Computed values

| Crystal | Symmetry | Functional | Result |
|---|---|---|---|
| cubic Ca₅B₃N₆ | Im3̄m | r2SCAN | bulk modulus B 96 GPa |
| eulytite (bismuth orthosilicate) | - | r2SCAN | magnetic moment 0.00 μB per atom |